DFT results

- F at an interstitial site in amorphous In-Ga oxide (In:Ga = 1:5 at. ratio), site where it relaxes to a fluoride ion in charge state -1, F coordinated to two Ga atoms at 1.86 and 2.16 Å, EF at the CBM, relative to ½F2: HSE06 (remark: a learned potential made the glass; not checked against measurements; one site in one model) E^f (q = -1) -3.16 eV
- BNB_ads on molybdenum (321): rev-vdW-DF2 (remark: this method missed its lab check) formation energy relative to BH3(g), NH3(g) and H2(g) -3.59 eV
- F at an interstitial site in amorphous In-Zn oxide (In:Zn = 1:2 at. ratio), site where it relaxes to a fluoride ion in the -1 charge state, d(F–Zn) = 2.00, 2.35, 2.36 Å, EF = EC, μ_F = ½E(F2): HISS (remark: a learned potential made the glass; not checked against measurements; one site in one model) E^f (q = -1) -3.80 eV
- NBN adsorbed on Ir(111): RPBE//rev-vdW-DF2 (remark: the same calculation in rev-vdW-DF2 missed its lab check) formation energy relative to NH3(g), BH3(g) and H2(g) 1.40 eV
- TiF adsorbed on Si/Ti-terminated C54-TiSi2(131) (axes a < b < c): rev-vdW-DF2 (remark: this method missed its lab check) formation energy w.r.t. Ti(s) + HF(g) + H2(g) -2.23 eV
- WI2_ads on tungsten (110): RPBE//rev-vdW-DF2 (remark: the same calculation in rev-vdW-DF2 missed its lab check; a bond is so stretched that an adsorbate may be little more than its pieces; some starts fell apart, so it may be short-lived) formation energy w.r.t. W(s) + HI(g) + H2(g) -2.37 eV
- TiF2 on Al-terminated Al3Ti(110): r2SCAN+rVV10//rev-vdW-DF2 (remark: the same calculation in rev-vdW-DF2 missed its lab check) formation energy w.r.t. Ti(s) + HF(g) + H2(g) -4.03 eV
- Al(N(CH3)2)3Cl* on Al-terminated RuAl(100): rev-vdW-DF2 (remark: this method missed its lab check) formation energy (reference states: Al(s), CH4(g), NH3(g), HCl(g), H2(g)) -0.06 eV
- single O vacancy in the near-interface region of an amorphous SiO2/(-201)-oriented β-Ga2O3 structure, 1.4 Å into the amorphous SiO2 from interface 1, at a site bonded to 2 Si, Fermi level at the VBM of β-Ga2O3, against O2 molecules: HSE06 (remark: one site in one model; not converged with the cell's size; not checked against measurements) defect formation energy E_f for q = +2 -0.77 eV
- CHCHC adsorbed on Si-terminated NiSi2(111): rev-vdW-DF2 (remark: this method missed its lab check) formation energy referenced to gas-phase CH4 and H2 4.08 eV
- O interstitial in low-density amorphous InGaZnO4 (4.75 g/cm³), at a site where it rests at charge 0 as a peroxide ion, with O bonded to Ga at 1.94 Å, Zn at 2.21 Å, and O bonded to Ga at 2.05 Å, In at 2.21 Å, Fermi level at the conduction band minimum, against ½O2: HISS (remark: a learned potential made the glass; not checked against measurements, and a related check on crystals missed; one site in one model) E^f (q = 0) 0.74 eV
- Ta(NH)I adsorbed on the N termination of epsilon-TaN(10-11): RPBE//rev-vdW-DF2 (remark: the same calculation in rev-vdW-DF2 missed its lab check) formation energy relative to Ta(s), HI(g), NH3(g) and H2(g) -2.63 eV
- Cl_i in a-In2O3, at a site where it rests at charge -1 as a chloride ion, with Cl bonded to In at 2.67 Å, In at 2.84 Å, In at 2.87 Å, In at 2.88 Å, Fermi level at the conduction band minimum, against ½Cl2: HSE06 (relaxed in HSE06) (remark: a learned potential made the glass; not checked against measurements; one site in one model) E^f (q = -1) -0.34 eV
- F on O's site in amorphous In-Zn oxide (In:Zn = 1:1), at an O site originally bonded to Zn at 1.97 Å, In at 2.17 Å, In at 2.17 Å, In at 2.22 Å, Fermi level at the conduction band minimum, against ½F2 and ½O2: DD-PBE0 (remark: a learned potential made the glass; not checked against measurements; one site in one model) E^f (q = +1) -1.19 eV
- CH3C adsorbed on CoAl(110) exposing both Al and Co atoms: r2SCAN+rVV10//rev-vdW-DF2 (remark: the same calculation in rev-vdW-DF2 missed its lab check; the slab's lower magnetic state isn't used) formation energy referenced to gas-phase CH4 and H2 1.27 eV
- an O vacancy in amorphous In-Ga-Zn oxide (In:Ga:Zn = 1:1:4), mean over 6 sites with 1 In + 3 Zn around the O site, Fermi level at the conduction band minimum, against ½O2: HSE06 (remark: a learned potential made the glass; not checked against measurements) E^f (q = +2) 3.72 eV
- SiCl adsorbed on NiSi(111) exposing both Ni and Si atoms: r2SCAN+rVV10//rev-vdW-DF2 (remark: the same calculation in rev-vdW-DF2 missed its lab check) formation energy relative to SiH4(g), HCl(g) and H2(g) -2.06 eV
- Mo((CH3)3CN) adsorbed on Mo/Si-terminated tetragonal MoSi2(110): rev-vdW-DF2 (remark: this method missed its lab check) formation energy relative to Mo(s), CH4(g), NH3(g) and H2(g) 3.29 eV
- molecular N2 interstitial defect in amorphous GaZnO (Ga/Zn = 1/5), site beside a cavity, molecular N2 when q = 0, metal-bonded through only one N, N–Zn bond length 2.44 Å, n-type limit with EF at the CBM, vs. N2 gas: HISS (remark: a learned potential made the glass; not checked against measurements; without dispersion; one site in one model) E^f (q = 0) 0.99 eV
- SiN_ads on ruthenium (10-15): rev-vdW-DF2 (remark: this method missed its lab check) formation energy relative to NH3(g), SiH4(g) and H2(g) -1.94 eV
- BBB adsorbed on Al/Sc-terminated Al3Sc(111): rev-vdW-DF2 (remark: this method missed its lab check) formation energy referenced to gas-phase BH3 and H2 -1.04 eV
- CNH adsorbed on Si-terminated ZrSi2(021) (axes c < a < b): rev-vdW-DF2 (remark: this method missed its lab check) formation energy relative to CH4(g), NH3(g) and H2(g) 1.77 eV
- F dopant at the O site of amorphous Ga-Zn-O with cation ratio Ga:Zn = 1:2, O site with d(O–Ga) = 1.92 Å and d(O–Zn) = 1.96, 1.99, 2.09 Å in the defect-free cell, εF at CBM, μ = ½E(F2) and ½E(O2): HSE06 (relaxed in HSE06) (remark: a learned potential made the glass; not checked against measurements; one site in one model; the ion has left its site, so it's more like an interstitial near a neutral vacancy; includes a lasting rearrangement of the glass) E^f (q = -1) -0.49 eV
- interstitial H near the interface of amorphous HfO2 on amorphous In3GaZn2O8, 3.0 Å into the amorphous In3GaZn2O8 from interface 1, bonded to 1 O at charge +1, bonded to 1 Hf + 1 Zn at charge -1, Fermi level at the VBM of amorphous In3GaZn2O8, against H2 molecules: HSE06 (remark: one site in one model; its depth differs with its charge; not checked against measurements) defect formation energy E_f for q = -1 3.50 eV